* moncheite (platinum ditelluride): vdW-DF2 (remark: without LO-TO splitting) highest phonon wavenumber at q = 0 (without LO–TO splitting) 143 cm-1
* GaMo$_2$C MAX phase (P6$_3$/mmc, no. 194): hybrid DFT (HSE06) (remark: without LO-TO splitting) highest phonon wavenumber at q = 0 (without LO–TO splitting) 645 cm-1
* Al$_2$GaBP$_4$ (Pm, no. 6): DFT-PBEsol (remark: without LO-TO splitting) highest phonon wavenumber at q = 0 (without LO–TO splitting) 657 cm-1
* Al$_3$Ag$_2$La (P6/mmm, no. 191): DFT-PBEsol (remark: without LO-TO splitting) highest phonon wavenumber at q = 0 (without LO–TO splitting) 382 cm-1
* LiSeO$_3$F (C2/m, no. 12): SevenNet-l3i5+D3(BJ) (machine-learned potential) (remark: without LO-TO splitting) highest phonon wavenumber at q = 0 (without LO–TO splitting) 964 cm-1
* Pt$_3$Hf$_5$ (P-4m2, no. 115): DFT-PBEsol (remark: without LO-TO splitting) highest phonon wavenumber at q = 0 (without LO–TO splitting) 232 cm-1
* silver(I) hexafluoroantimonate (R-3, no. 148): SevenNet-l3i5 (machine-learned potential) (remark: without LO-TO splitting) highest phonon wavenumber at q = 0 (without LO–TO splitting) 580 cm-1
* Pt$_2$SSe (P-4m2, no. 115), uniaxial [110] strain of -3%: hybrid DFT (HSE06) (remark: without LO-TO splitting) highest phonon wavenumber at q = 0 (without LO–TO splitting) 438 cm-1